First-principles data

Calculations on a surface O atom (bonded to Al, and to W of the adsorbate; level with the adsorbate-free surface's top heavy atom) beside the adsorbed product of the step O-H* + WF6 → O-WF5* + HF on AlN(10-10) with one OH adsorbed at each top-layer Al site and one H at each top-layer N site (coverage 1.08 per nm²) with r²SCAN+rVV10 (remark: the surface is metastable, as it has a lower form; the product may have lower forms) yield a bond distance R(O–Al) of 1.78 Å and a bond length between surface O and adsorbate W of 1.81 Å.